Computed values

crystal & system & functional & remark & ⁶⁷Zn quadrupole coupling C_Q (eQV_zz/h) [MHz] \\
\hline
Ga-Zn-O in the amorphous phase (Ga:Zn at. ratio 1:2) & Zn atom (bonded to 4 O; 3.54 Å from the defect) at an O vacancy (charge +2; the missing O was bonded to 1 Ga and 3 Zn; nearest metals Ga at 1.8 Å, Zn at 2.2 Å, Zn at 2.3 Å, Zn at 2.3 Å and Zn at 3.1 Å) & HSE06 on r²SCAN geometries & such values missed their lab check; a learned potential made the glass & -29.1 \\